Computed values

When the intermetallic Pt2Ni (001) surface (space group I4/mmm, #139) (16.5 Å slab) is calculated with DFT (r2SCAN), the magnetization M is 0.60 μB per atom.